Computed values

Calculations on tetragonal Co4AgAl5(110) surface (P4/mmm) (4.0 Å film) with HISS yield a work function of 4.46 eV.

With hybrid DFT (HSE06), we obtain for monoclinic MgBi2(001) surface (C2/m) (8.6 Å film) a work function of 4.19 eV.

Calculations on orthorhombic TaSi2C3(010) surface (Cmc2_1) (8.5 Å film) with TASK yield a work function of 4.17 eV.

Calculations on the (10-11) surface of Pt4Ag (R-3m) (4.8 Å film) with DFT (r2SCAN) yield a work function of 5.59 eV.

Calculations on rhombohedral TiCo3(0001) surface (R-3m) (18.4 Å film) with DFT (r2SCAN) (remark: doubtful) yield a work function of 4.77 eV.

Calculations on a (110)-cut slab of TiIrO4 (about 9 Å thick ({100} on the underlying tetragonal axes)) with rev-vdW-DF2 yield a work function of 6.83 eV.

With vdW-DF-cx, we obtain for monoclinic Ga5Al7(100) surface (C2/m) (19.7 Å film) a work function of 4.07 eV.

Calculations on trigonal Ba2In6Sn(11-20) surface (P-3m1) (13.5 Å film) with SG4 yield a work function of 3.55 eV.